DFT results

compound	system	method	remark	result
Ti(CH3)Cl3* + AlCl2* ⟶ Ti(CH3)Cl2* + AlCl3* step at the Al-terminated γ-TiAl (110) slab	-	harmonic transition-state theory on rev-vdW-DF2	this method missed its lab check on barriers	lg(kf/s⁻¹) at 200 °C, site-normalised, unit coverages 8.5; lg(kf/s⁻¹) at 300 °C, site-normalised, unit coverages 9.2; lg(kf/s⁻¹) at 400 °C, site-normalised, unit coverages 9.7; log10 kb (s⁻¹ per site, unit coverages) at 300 °C 11.6
Mo(111) surface step from MoO(acac)* to Mo(acac)* + O*	acac: acetylacetonate	harmonic transition-state theory on optB88-vdW//rev-vdW-DF2	the same calculation in rev-vdW-DF2 missed its lab check on barriers	log10 of the forward rate constant in s⁻¹ at 200 °C 4.3; log10 of the forward rate constant in s⁻¹ at 300 °C 5.8; log10 of the forward rate constant in s⁻¹ at 400 °C 6.9; log10 kb (s⁻¹ per site, unit coverages) at 300 °C 8.2
reaction Rh(acac)(CO)2* → Rh(acac)(CO)* + CO* on Rh(111) precovered with 10.2 Si per nm²	1.57 nm² cell, acac: acetylacetonate	harmonic transition-state theory on optB88-vdW//rev-vdW-DF2	the same calculation in rev-vdW-DF2 missed its lab check on clean surfaces' barriers; may be too fast, as any rise to the separated fragments isn't counted	log10 of the forward rate constant in s⁻¹ at 200 °C 4.9; log10 of the forward rate constant in s⁻¹ at 300 °C 6.3; log10 of the forward rate constant in s⁻¹ at 400 °C 7.4; log10 of the probability of reaction per surface impingement from the gas at 300 °C 0.0
surface reaction CH2C(C)CHO_ads → CH2C(C)CO_ads + H_ads on single-crystal Ru(10-15)	-	harmonic transition-state theory on RPBE//rev-vdW-DF2	-	log10 of the forward rate constant in s⁻¹ at 200 °C 4.8; log10 of the forward rate constant in s⁻¹ at 300 °C 6.2; log10 of the forward rate constant in s⁻¹ at 400 °C 7.2; log10 kb (s⁻¹ per site, unit coverages) at 300 °C 6.9
the reaction CH3CHCH2* → CH3CCH2* + H* on Cu(111)	-	harmonic transition-state theory on RPBE//rev-vdW-DF2	the reactant is unbound in this method, so this means little	log10 of the forward rate constant in s⁻¹ at 200 °C -0.6; log10 of the forward rate constant in s⁻¹ at 300 °C 1.8; log10 of the forward rate constant in s⁻¹ at 400 °C 3.5
SiHI2(ads) → SiI2(ads) + H(ads) on CoSi2(110) with mixed Co/Si termination	-	harmonic transition-state theory on r2SCAN+rVV10//rev-vdW-DF2	the same calculation in rev-vdW-DF2 missed its lab check on barriers	log10 of the forward rate constant in s⁻¹ at 200 °C 10.6; log10 of the forward rate constant in s⁻¹ at 300 °C 11.1; log10 of the forward rate constant in s⁻¹ at 400 °C 11.4
reaction H2* → 2 H* on Al-terminated RuAl(100) precovered with 1.9 tmm per nm²	1.07 nm² cell, tmm: trimethylenemethane	harmonic transition-state theory on RPBE//rev-vdW-DF2	-	log10 of the forward rate constant in s⁻¹ at 200 °C 0.9; log10 of the forward rate constant in s⁻¹ at 300 °C 2.4; log10 of the forward rate constant in s⁻¹ at 400 °C 3.5; log10 kb (s⁻¹ per site, unit coverages) at 300 °C 2.8; log10(reaction probability per collision from the gas) at 300 °C, site blocking by the layer ignored -10.0
Cl atom transfer from adsorbed SiBrCl3 to the Si-terminated Mo3Si(110) surface, leaving SiBrCl2*	-	harmonic transition-state theory on r2SCAN+rVV10//rev-vdW-DF2	the same calculation in rev-vdW-DF2 missed its lab check on barriers; an adsorbed state has a lower form, perhaps behind a barrier; DFT didn't follow the whole path	log10 of the forward rate constant in s⁻¹ at 200 °C 9.5; log10 of the forward rate constant in s⁻¹ at 300 °C 10.0; log10 of the forward rate constant in s⁻¹ at 400 °C 10.3